r2SCAN+rVV10 predicts that a free-standing (-111) film of 6 cation layers cut from monoclinic (P21/c) Hf0.5Zr0.5O2 (Hf and Zr in alternate planes, with 2 H2O taken up on each face, doped with 1 Si for Hf per 44 Å² cell, dopants in the middle layers) (remark: not checked against measurements) has an average effective coordination number of Si of 4.0, a mean Si–ligand bond length of 1.670 Å, an average q_Bader(Si) of 3.19 e and an average change in host bond vectors far from the dopant sites of 0.05 Å.